Simulation summary

1. zinc-blende silicon carbide, N interstitial, net magnetization 1 μB (q = 0), 0 μB (q = -1): DFT-HSE06 configuration coordinate displacement ΔQ for the 0/-1 transition 3.22 amu^½ Å, ΔR_max between charge states 0 and -1 0.42 Å
2. diamond cubic silicon in Fd-3m, defect pair of a substitutional Sn atom and a substitutional Se atom, net magnetization 1 μB (q = +1), 0 μB (q = 0): DD-r2SCAN configuration coordinate displacement ΔQ for the +1/0 transition 0.37 amu^½ Å, ΔR_max between charge states +1 and 0 0.02 Å